## aqueous conversion of [CeF4(OH)(H2O)2]⁻ (pentagonal bipyramidal, singlet) to [CeF4(OH)]⁻ (trigonal bipyramidal, singlet), H₂O(l) used to balance the equation
ωB97M-V/SMD//B3LYP-D4 with no outer waters results
remark: not checked against measurements
standard Gibbs free energy change at 25 °C: -5.4 kJ/mol

## aqueous conversion of [Zr(C3H6NO3)(OH)3(H2O)] (distorted octahedral, singlet, ligand bound by 1 amine N and 1 carboxyl O, protonated at alcohol O) to [Zr(C3H6NO3)(OH)3(H2O)2] (octahedral, singlet, ligand bound by 1 carboxyl O, protonated at alcohol O), balanced by liquid water; ligand, in any protonation state: L-serinate
LC-ωPBE-D3(BJ)/SMD//B3LYP-D4 with no outer waters results
remark: not checked against measurements
standard Gibbs free energy change at 25 °C: 21.3 kJ/mol

## aqueous conversion of [Mn(C2H3O2)2(H2O)3] (distorted octahedral, sextet, ligand bound by 3 carboxyl O) to [Mn(C2H3O2)2(H2O)4] (octahedral, sextet, ligand bound by 2 carboxyl O), balanced by liquid water; ligand, in any protonation state: acetate
ωB97M-V/SMD//B3LYP-D4 with no outer waters results
remark: not checked against measurements
standard Gibbs free energy change at 25 °C: 5.4 kJ/mol

## aqueous conversion of [Ce(C5H7NO4)(H2O)5]⁺ (square antiprismatic, doublet, ligand bound by 1 amine N and 2 carboxyl O) to [Ce(C5H7NO4)(H2O)6]⁺ (tricapped trigonal prismatic, doublet, ligand bound by 1 amine N and 2 carboxyl O), balanced by liquid water; ligand, in any protonation state: L-glutamate
r2SCAN-D4/SMD//B3LYP-D4 with no outer waters results
remark: not checked against measurements; Ce's f orbital was held fixed, which can move it by several kJ/mol
standard Gibbs free energy change at 25 °C: -0.3 kJ/mol

## aqueous conversion of [Hf(C6H4NO2)(OH)3(H2O)2] (capped octahedral, singlet, ligand bound by 1 carboxyl O and 1 ring N) to [Hf(C6H4NO2)(OH)3(H2O)] (octahedral, singlet, ligand bound by 1 carboxyl O and 1 ring N), balanced by liquid water; ligand, in any protonation state: picolinate
ωB97M-V/SMD//B3LYP-D4 with no outer waters results
remark: not checked against measurements
standard Gibbs free energy change at 25 °C: -17.4 kJ/mol

## aqueous conversion of [AsO(C6H4O2)]⁻ (trigonal pyramidal, singlet, ligand bound by 2 phenolic O) to [AsO(C6H5O2)(OH)]⁻ (trigonal pyramidal, singlet, ligand bound by 1 phenolic O, protonated at phenolic O), balanced by liquid water; ligand, in any protonation state: catecholate
PBE0-D3(BJ)/SMD//B3LYP-D4 with no outer waters results
remark: not checked against measurements
standard Gibbs free energy change at 25 °C: 12.7 kJ/mol

## aqueous conversion of [La(C6H6O7)(H2O)7]⁺ (capped square antiprismatic, singlet, ligand bound by 2 carboxyl O, protonated at alcohol O and carboxyl O) to [La(C6H6O7)(H2O)5]⁺ (dodecahedral, singlet, ligand bound by 1 alcohol OH and 2 carboxyl O, protonated at carboxyl O and coordinated alcohol O), balanced by liquid water; ligand, in any protonation state: citrate
ωB97M-V/SMD//B3LYP-D4 with no outer waters results
remark: not checked against measurements
standard Gibbs free energy change at 25 °C: -15.9 kJ/mol

## aqueous conversion of [Hg(NO3)2(H2O)4] (distorted octahedral, singlet, ligand bound by 2 O) to [Hg(NO3)2(H2O)2] (seesaw, singlet, ligand bound by 2 O), balanced by liquid water; ligand, in any protonation state: nitrate
ωB97M-V/SMD//B3LYP-D4 with no outer waters results
remark: not checked against measurements
standard Gibbs free energy change at 25 °C: -11.2 kJ/mol

## aqueous conversion of [Ce(HPO4)(H2PO4)(H2O)4] (distorted pentagonal bipyramidal, doublet, ligand bound by 3 phosphoryl O, protonated at phosphoryl O ×3) to [Ce(HPO4)(H2PO4)(H2O)7] (tricapped trigonal prismatic, doublet, ligand bound by 2 phosphoryl O, protonated at phosphoryl O ×3), balanced by liquid water; ligand, in any protonation state: phosphate
PBE0-D3(BJ)/SMD//B3LYP-D4 with no outer waters results
remark: not checked against measurements
standard Gibbs free energy change at 25 °C: 24.7 kJ/mol

## aqueous conversion of [Cu(NH2OH)3(H2O)3]²⁺ (octahedral, doublet, ligand bound by 1 O on N and 2 amine N, protonated at O on N ×2 and amine N) to [Cu(NH2OH)3(H2O)2]²⁺ (square pyramidal, doublet, ligand bound by 1 O on N and 2 amine N, protonated at O on N ×2 and amine N), balanced by liquid water; ligand, in any protonation state: hydroxylamine
r2SCAN-D4/SMD//B3LYP-D4 with no outer waters results
remark: not checked against measurements
standard Gibbs free energy change at 25 °C: 3.2 kJ/mol

## aqueous conversion of [Pb(C2H7NO)2(H2O)]²⁺ (roughly square pyramidal, singlet, ligand bound by 2 alcohol OH and 2 amine N, protonated at coordinated alcohol O ×2) to [Pb(C2H7NO)2]²⁺ (seesaw, singlet, ligand bound by 2 alcohol OH and 2 amine N, protonated at coordinated alcohol O ×2), balanced by liquid water; ligand, in any protonation state: ethanolamine
r2SCAN-D4/SMD//B3LYP-D4 with no outer waters results
remark: not checked against measurements
standard Gibbs free energy change at 25 °C: -2.4 kJ/mol

## aqueous conversion of [Ti(H2PO4)(H2O)5]²⁺ (octahedral, doublet, ligand bound by 1 phosphoryl O, protonated at phosphoryl O ×2) to [Ti(H2PO4)(H2O)6]²⁺ (pentagonal bipyramidal, doublet, ligand bound by 1 phosphoryl O, protonated at phosphoryl O ×2), balanced by liquid water; ligand, in any protonation state: phosphate
r2SCAN-D4/SMD//B3LYP-D4 with no outer waters results
remark: not checked against measurements
standard Gibbs free energy change at 25 °C: 16.0 kJ/mol

## aqueous conversion of [VF5(H2O)]⁻ (octahedral, doublet) to [VF5]⁻ (trigonal bipyramidal, doublet), H₂O(l) used to balance the equation
r2SCAN-D4/SMD//B3LYP-D4 with no outer waters results
remark: not checked against measurements
standard Gibbs free energy change at 25 °C: 15.9 kJ/mol

## the aqueous conversion of [Mg(C2H5O7P2)(H2O)4]⁻ (octahedral, singlet, ligand bound by 2 phosphoryl O, protonated at alcohol O and phosphoryl O) to [Mg(C2H5O7P2)(H2O)4]⁻ (octahedral, singlet, ligand bound by 1 alcohol OH and 1 phosphoryl O, protonated at coordinated alcohol O and phosphoryl O), ligand, in any protonation state: 1-hydroxyethane-1,1-diphosphonate
r2SCAN-D4/SMD//B3LYP-D4 with no outer waters results
remark: not checked against measurements
standard Gibbs free energy change at 25 °C: 8.8 kJ/mol

## the aqueous conversion of [Bi(C2H8N2)(OH)(H2O)4]²⁺ (distorted pentagonal bipyramidal, singlet, ligand bound by 2 amine N) to [Bi(C2H8N2)(OH)(H2O)2]²⁺ (square pyramidal, singlet, ligand bound by 2 amine N), balanced by liquid water; ligand, in any protonation state: ethylenediamine
r2SCAN-D4/SMD//B3LYP-D4 with no outer waters results
remark: not checked against measurements
standard Gibbs free energy change at 25 °C: -12.2 kJ/mol

## aqueous conversion of [Fe(C2H4NO2)2(H2O)2] (octahedral, quintet, ligand bound by 2 amine N and 2 carboxyl O) to [Fe(C2H4NO2)2(H2O)] (trigonal bipyramidal, quintet, ligand bound by 2 amine N and 2 carboxyl O), balanced by liquid water; ligand, in any protonation state: glycinate
ωB97M-V/SMD//B3LYP-D4 with no outer waters results
remark: not checked against measurements
standard Gibbs free energy change at 25 °C: 3.4 kJ/mol